Ni3Si (nickel silicide) (Pm-3m), Re on the Ni site
functional: r2SCAN meta-GGA
Re Bader charge: -0.19 e
local magnetic moment on Re: 0.43 Bohr magnetons
V_rel: 6.7 Å^3
shortest Re-Ni interatomic distance: 2.51 Å
shortest Re-Si interatomic distance: 2.52 Å

WC (tungsten carbide) (P-6m2), interstitial Re atom
functional: r2SCAN meta-GGA
Re Bader charge: -0.10 e
local magnetic moment on Re: 0 Bohr magnetons
V_rel: 20.2 Å^3
shortest Re-C interatomic distance: 2.11 Å
shortest Re-W interatomic distance: 2.34 Å

NbSi2 (niobium silicide) (P6222), interstitial Re atom
functional: r2SCAN meta-GGA
Re Bader charge: -2.30 e
local magnetic moment on Re: 0 Bohr magnetons
V_rel: 24.2 Å^3
shortest Re-Si interatomic distance: 2.25 Å
shortest Re-Nb interatomic distance: 2.62 Å

IrSi (iridium silicide) (Pnma), Re_i diffusion, lattice parameters b < a < c
functional: r2SCAN meta-GGA
Bader charge on Re in the most stable configuration: -0.68 e
magnetic moment of the rhenium atom in the minimum-energy configuration: 0 Bohr magnetons
ground-state relaxation volume: 22.5 Å^3
shortest Re-Si distance in the lowest-energy state: 2.31 Å
shortest Re-Ir distance in the lowest-energy state: 2.51 Å